Computed values

formula  system  functional  remark  result
Hf0.5Zr0.5O2/SiO2 bilayer on (001) silicon  mean line of the regular Si atoms inside the amorphous SiO2 on the channel's upper face in a stack  PBEsol ΔSCF on HSE06 geometries  one small model of the interface; the frozen core made Si's shifts 12% too large in test molecules; includes this model's interface dipole  Si 2p XPS peak shift towards higher binding energy from the average position inside the elemental silicon 3.43 eV
a shorted capacitor of polar (Pca21) Hf0.5Zr0.5O2 (001) between Ti-ended TiN(111) electrodes  8 cation planes thick, ordered alloy, rock-salt TiN strained to fit the film, abrupt single-domain model, polarization counted from cubic fluorite, with 1 O removed for each outermost cation at its top interface, polarized toward the top interface  RPBE on r2SCAN+rVV10 geometries  not checked against measurements; an energy is sensitive to spin; the reference film became distorted at an interface; includes any change in the interface's reconstruction  relative formation energy ΔE_f (stoichiometric interface as zero, O2 reservoir at 0 K, uncorrected) 4.74 eV per O removed
surface reaction Al(CH3)2(ads) + MoO2Br2(ads) → Al(CH3)2Br(ads) + MoO2Br(ads) on Mo(110)  -  harmonic transition-state theory on RPBE//rev-vdW-DF2  only an estimate, as no saddle converged; a reactant or product has no intact minimum  log10(k_f/s⁻¹) at 200 °C, per site at unit coverages 7.4; log10(k_f/s⁻¹) at 300 °C, per site at unit coverages 8.2; log10(k_f/s⁻¹) at 400 °C, per site at unit coverages 8.8
organosilicate glass (SiCOH) with two methyl groups to three Si (modelled as Si27C18O45H54)  reaction Si-O + H2 → Si-H + H-O of one molecule with one Si-O bond, at one 1.61 Å bond picked as typical, with the attacked Si bonded to 4 O, and the leaving O to 2 Si at an angle of 145° to the bond, before the molecule comes  r2SCAN+rVV10  the glass is a bond-switching model  net atomic charge on the attacked Si (Bader) 3.27 e; Bader effective charge of the departing O atom -1.64 e
amorphous SiO2 with 4.1×10¹⁴ OH/cm²  reaction O-H* + SiH2I2 → O-SiH2I* + HI, 10 Pa gas pressure, 1.45 nm² cell  transition-state theory on HSE06-D3(BJ)//r2SCAN+rVV10  not checked against measurements; one patch of a glass that a learned potential made; the slab has a lower form  common logarithm of k_des in s⁻¹ for the volatile product at 250 °C 13.0
amorphous HfO2 with 6.7×10¹⁴ OH/cm²  tetrakis(dimethylamido)hafnium adsorbed on a full inhibitor layer of trimethoxy(phenyl)silane (bound by SiPh(OMe)3 + H* → SiC8H11O2* + CH4O; 2.5 per nm²), less one molecule per cell,, simulation cell cross-section 1.19 nm²  transition-state theory on rev-vdW-DF2//r2SCAN+rVV10  not checked against measurements; one patch of a glass that a learned potential made; the reference layer relaxed to a lower form; with estimated vibrations  activation energy for molecular desorption from the Arrhenius equation at 250 °C 0.71 eV; lg(k_des/s⁻¹), molecular desorption, T = 150 °C 10.7; lg(k_des/s⁻¹), molecular desorption, T = 250 °C 12.3
cleavage of the Si–N bond of the silicon nitride cluster model Si(NHSiH3)(OH)2-NHSiH3 by HF in aqueous solution  with 3 extra explicit water molecules and 1 M etchant, via an associative route other than the lowest route identified  ωB97M-V/SMD//B3LYP-D4  this method missed its lab check; ωB97M-V's Si-N barriers are far below those from measured etch rates  Δ‡G at 25 °C (greatest increase from the reactants or any preceding local minimum) 64.1 kJ mol⁻¹
TiN(111), with a full layer of O in the places of the next N, and H on one O in three, carrying the product of Mo(CO)6 → Mo(CO)5* + CO  reaction Mo(CO)5* + H2 → Mo(CO)4(H2)* + CO, 10 Pa gas pressure, 0.93 nm² cell  transition-state theory on optB88-vdW//r2SCAN+rVV10  not checked against measurements; the ligand could probably leave far faster unaided; the precursor's own reaction is doubtful; the saddle may be that of another motion  decadic logarithm of the rate coefficient in s⁻¹ for reaction out of the adsorbed state at 250 °C 3.1
breaking of the germanium–germanium bond in Ge(GeH3)(SiH3)(OH)-GeH3 (a molecular model of SiGe) by the HF2⁻ ion in water  with 3 extra water molecules treated explicitly, 1 mol L⁻¹ etchant, direct pathway involving no adduct  LC-ωPBE-D3(BJ)/SMD//B3LYP-D4  this method missed its lab check; no saddle was found, so a constrained structure stands in for it  relative Gibbs free energy of TS1 (Ge-F bond making, Ge-Ge bond breaking, 25 °C, separated reactants = 0) 145.9 kJ mol⁻¹
diamond (C)  point defect Sc_C, -1 charge state, 1 × 10²⁰ defects per cm³, excluding phonon scattering by free carriers  r2SCAN + T-matrix and Boltzmann transport  this method missed its lab check on dopants that give free carriers; may not be converged in the phonon mesh  k_L (T = 300 K, boundary scattering length 20 nm) 59.7 W/(m K); k_L (T = 300 K, boundary scattering length 100 nm) 152 W/(m K); k_L (T = 300 K, boundary scattering length 1000 nm) 272 W/(m K)
B in place of one Rh atom 0.8 Å below the Si-terminated MnP-type RhSi(011) surface  axes b < a < c, B relaxes off the site  rev-vdW-DF2  -  height of the boron atom over the uppermost atoms of the pristine surface -1.89 Å; Δr(B) relative to the lattice site 1.43 Å; shortest B–Si distance 2.05 Å; shortest B–Rh distance 2.15 Å; Bader effective charge of B -0.45 e; largest atomic displacement in the host lattice 0.23 Å
gaseous FeCpMe(CO)  name: carbonyl(cyclopentadienyl)(methyl)iron  ωB97X-D3(BJ)  -  minimum Fe–C distance between central atom and ligand 1.810 Å; center-to-ligand d_max(Fe–C) 2.217 Å; angle subtended at Fe by two C atoms 94 °; smallest C–Fe–Cp bond angle 131 °; largest C–Fe–cyclopentadienyl angle 135 °
alpha-AlF3 (01-12), 5-fold coordinated site  reaction Al* + 3 F* + 3 Zn(C2H5)2(g) → Al vacancy + Al(C2H5)3(g) + 3 ZnF(C2H5)(g) at a top Al atom (originally bonded to 5 F), 1.92 nm^2 surface supercell  r2SCAN+rVV10  this method missed its lab check on which materials etch  overall reaction energy per atom removed 8.01 eV
O vacancy near the amorphous Al2O3/amorphous SiO2 interface  z = 5.9 Å into a-SiO2 (z = 0 at interface 2), bonding neighbors: 2 Si  HSE06  one site in one model; a metastable level; not converged with the cell's size; this method missed its lab check  thermodynamic charge-state transition energy (+2/+1) measured from the valence band top of amorphous Al2O3 2.93 eV; depth of the (+2/+1) defect level below the conduction band edge of amorphous Al2O3 2.50 eV; thermodynamic charge-state transition energy (+2/+1) measured from the valence band top of amorphous SiO2 3.43 eV; depth of the (+2/+1) defect level below the conduction band edge of amorphous SiO2 4.05 eV; thermodynamic charge-state transition energy (+1/0) measured from the valence band top of amorphous Al2O3 0.77 eV; depth of the (+1/0) defect level below the conduction band edge of amorphous Al2O3 4.67 eV
SnClI + Cl channel of gas-phase SnCl2I dissociation  -  r2SCAN-D4//ωB97X-D3(BJ)  not checked against measurements  BDE at 0 K 2.16 eV
system of two uncharged Rb atoms in free space  zero of energy at infinitely separated atoms, lowest electronic state obtained  scalar-relativistic r2SCAN  not checked against measurements  energy relative to the separated atoms at R = 1.3 Å 71.70 eV; energy relative to the separated atoms at R = 1.4 Å 51.83 eV; energy relative to the separated atoms at R = 1.5 Å 37.55 eV; energy relative to the separated atoms at R = 1.6 Å 27.38 eV; energy relative to the separated atoms at R = 1.8 Å 14.68 eV; energy relative to the separated atoms at R = 2 Å 7.909 eV